## Fe₁₁Ti(PO₄)₈ (space group P1̄), carriers: electrons
HSE06 results
remark: without spin-orbit coupling
minimum vertical separation between the two lowest conduction bands near the CBM (HSE06, up to 5 eV): 0.00 eV

## ZrNi₄Ag (space group F4̄3m)
r2SCAN results
mean atomic volume: 13.0 Å³ per atom

## Be₂TiN₂ (space group P3̄m1)
r2SCAN results
total magnetic moment per atom: 0.00 μB per atom

## Rb₄CrSe₄ (space group P4₂/nmc)
r²SCAN+rVV10 results
density: 3.71 g/cc
formation energy with respect to competing phases: 3 meV atom⁻¹
cohesive energy Ec: 3.15 eV/atom

## (110) Th₂MoN₃ surface (space group Immm)
r2SCAN results
E_surf: 1.56 J/m^2

## Co₅Be₄Al (space group P4/mmm)
r2SCAN results
calculated energy gap: 0.00 eV

## Mn4SnBi3 (space group P63/mmc)
r²SCAN+rVV10 results
calculated energy gap: 0.00 eV

## (101̄2) YThCu₆Be₄ surface (space group P6/mmm)
r2SCAN results
E_vac − EF: 3.99 eV

## ReAl (space group P4/nmm), (001) surface
r2SCAN results
E_surf: 1.86 J/m^2

## MnAs2O4 (space group P21/c)
r²SCAN+U results
total magnetic moment per atom: 0.00 μB per atom

## V₅S₉ (space group C2/m)
r2SCAN results
elastic shear modulus: 35 GPa
modulus of elasticity in tension: 85 GPa

## ScRu2Ga (space group Fm-3m)
r2SCAN results
total magnetic moment per atom: 0.00 μB per atom

## Ir₅ZnAl₃Si (space group C2/m)
r2SCAN results
formation energy: -0.79 eV/atom

## Ca3Bi4Cr2O19 (space group R-3)
HSE06 results
calculated smallest valence-to-conduction band separation at the same k-point: 2.84 eV
calculated fundamental gap including spin–orbit effects: 2.86 eV

## Hf₂Zn₂GeSi (space group I4mm)
r2SCAN results
density: 9.87 g/cc
formation energy with respect to competing phases: 36 meV atom⁻¹
cohesive energy Ec: 4.52 eV/atom
density of states at the Fermi energy: 0.36 per eV per atom

## Cu2MoO4 (space group I-43d)
r²SCAN+U results
mean atomic volume: 19.9 Å³ per atom